Simulation summary

1. m-ZrO2, oxygen divacancy (VO–VO), charge -1, spin 1/2, on the O site with 4 Zr at a mean 2.21 Å and the O site with 4 Zr at a mean 2.21 Å, about Ci symmetry, nucleus: Zr with 6 O at 2.05 to 2.29 Å, 3.36 Å from the atom with the most spin, mean of 2 alike: DD-PBE0 on HSE06 geometries (remark: hardly checked against measurements for such a metal; much of the isotropic part may be the PAW potential's error; the isotropic part is numerically unsure by about 3 MHz; the orbital term is left out, and may be large; the isotropic part lacks core polarization) isotropic ⁹¹Zr hyperfine coupling a 16.9 MHz